Computed values

fragmentation of adsorbed MoCl5 into adsorbed MoCl4 and one chlorine adatom on the Si-terminated (112) face of tetragonal MoSi2 with silicon predeposited at an areal density of 16.9 atoms/nm², periodic surface cell of 1.24 square nanometres
functional: rev-vdW-DF2
remark: the layer has a lower arrangement that the search missed; the surface itself rearranges; counts from the reactant's rearranged layer; the top may be too high, as its layer is in a higher form than the reactant's
Mo-Cl distance in the transition state (breaking bond): 3.47 Å
magnitude of the transition state's imaginary frequency (rigid slab): 44 cm-1
net Bader charge on the adsorbate in the transition state: -1.57 e
zero-point correction to the forward barrier: -0.01 eV

aqueous-phase scission of the tin–oxygen bond in Sn(OH)2F-OSn(OH)3 (a molecular model for SnO2) by the F⁻ ion, microsolvated by 3 extra waters, 1 mol/L etchant, metal binds the entering ligand first
functional: r²SCAN-D4/SMD//B3LYP-D4
remark: this method missed its lab check; includes the metal's uptake of water; the metal may hold too few waters; forms with a further bridge, which can be much lower, were left out
Gibbs energy of the reactant complex relative to the separated reactants (25 °C): -107.4 kJ/mol
Gibbs energy of the first transition state relative to the separated reactants (Sn-F forms, 25 °C): -93.2 kJ/mol
Gibbs energy of the intermediate relative to the separated reactants (with the bond whole and a new group other than water on the metal, 25 °C): -156.1 kJ/mol
Gibbs energy of the second transition state relative to the separated reactants (Sn-O breaks, 25 °C): -100.5 kJ/mol
Gibbs energy of the product complex relative to the separated reactants (25 °C): -114.2 kJ/mol

decomposition step of surface-bound cyclic C(CHCH)CHCHCHCH to cyclic C(CHC)CHCHCHCH plus adsorbed H on Ni(111)
functional: rev-vdW-DF2
remark: not checked against measurements
reaction energy (each species adsorbed separately): -0.04 eV

HfO2 [Pca21], Ta on Hf's site, net spin 0 μB at charge -3 and 1 μB at charge -4
functional: r2SCAN meta-GGA
remark: from an extrapolated curve; such values missed their lab check
relaxation energy (charge -4, from the geometry of charge -3): 0.87 eV
Huang Rhys factor (charge -4, from the geometry of charge -3): 45

bare W(110), bis(ethylcyclopentadienyl)ruthenium adsorbed on a full inhibitor layer of acetic acid (bound by AcOH → C2H3O2* + ½ H2; 7.4 per nm²), less one molecule per cell,, 1.48 nm² cell
functional: optB88-vdW//r²SCAN+rVV10
remark: not checked against measurements
molecular adsorption energy (negative if bound): -0.54 eV

isolated neutral Rb–Nb diatomic system, CM-frame energies, classical scattering off the repulsive wall of the lowest electronic state found
functional: scalar-relativistic MP2
remark: not checked against measurements; less sure, as one determinant describes the pair poorly
momentum-transfer cross section (at 100 eV): 4.97 Å²
momentum-transfer cross section (at 300 eV): 3.09 Å²
momentum-transfer cross section (at 1000 eV): 1.63 Å²
momentum-transfer cross section (at 3000 eV): 0.846 Å²

interstitial H at the coincidence interface of tetragonal MoSi2(110) with two sheets of graphene, solute coverage of one atom per 0.71 nm², surface unit cells matched 4:13, relative rotation 13.9°, 2.1% and 1.8% strain on graphene
functional: rev-vdW-DF2
remark: the same calculation in r2SCAN missed its lab check; an idealized interface, with no sites tried inside the graphene
Rice-Wang change in the work of separation per solute atom (negative if embrittling) (solute on the MoSi2 fracture surface): -0.23 eV

cubic-derived (Fm-3m) ZrO2 (111) film with 5 layers of metal ions and vacuum on both sides, double-sided H2O adsorption, 2 per side per 45 Å² cell
functional: one-shot HSE06 on r²SCAN+rVV10 orbitals and geometries
remark: not checked against measurements
energy of the crystal that it was cut from relative to the bulk monoclinic (P21/c) phase: 174.4 meV per cation

gas-phase ion-pair formation e⁻ + Pt(PMe3) → Pt⁻ + PMe3⁺ + e⁻
functional: ωB97M-V//ωB97X-D3(BJ)
remark: not checked against measurements; includes a large, rough spin-orbit shift
thermochemical threshold energy at 0 K: 8.93 eV

ScPdSi [Pnma], r2SCAN structure, axes b < a < c
functional: r²SCAN + Boltzmann transport with a constant mean free path
remark: not checked against measurements
transverse orbital magnetoresistance Δρ/ρ (averaged over three axes, with field times mean free path at 100 T nm): 1.6 %
transverse orbital magnetoresistance Δρ/ρ (averaged over three axes, with field times mean free path at 1000 T nm): 48 %
longitudinal orbital magnetoresistance Δρ/ρ (averaged over three axes, with field times mean free path at 100 T nm): 0.85 %
longitudinal orbital magnetoresistance Δρ/ρ (averaged over three axes, with field times mean free path at 1000 T nm): 22 %

w-aluminium nitride, As at the Al position, charge -2, atom: As with 3 N at 2.02 to 2.50 Å, part of the defect
functional: PBEsol ΔSCF on r²SCAN geometries
remark: such values missed their lab check
core-level As 3d binding-energy shift (relative to As on Al's site at charge +2): -5.39 eV

elemental silicon [Fd-3m], ordered In-for-Si substitution (1 per 16 Si sites), F-43m Si15In cell, zero net charge, [111] tensile loading, transverse and shear stresses relaxed
functional: r2SCAN meta-GGA
transverse strain (along [1-10], at 15% tensile strain): -2.2 %
transverse strain (along [1-10], at 17.5% tensile strain): -2.5 %
transverse strain (along [1-10], at 18.8% tensile strain): -2.7 %
transverse strain (along [1-10], at 20% tensile strain): -3.1 %